First-principles data

1. wurtzite gallium mononitride (P63mc, no. 186), Al substituting for Ga adjacent to In substituting for Ga (Al_Ga–In_Ga), net charge 0 e: r2SCAN meta-GGA Bader charge on a single N atom at 1.2 Å from the defect centre -1.79 e, N Bader charge averaged over 2 atoms located 2.5 Å from the center of the defect -1.81 e, N Bader charge averaged over 2 atoms located 2.7 Å from the center of the defect -1.60 e, Bader charge on a single N atom at 3.3 Å from the defect centre -1.81 e, Ga Bader charge averaged over 2 atoms located 3.5 Å from the center of the defect 1.61 e, Bader charge on a single N atom at 3.5 Å from the defect centre -1.60 e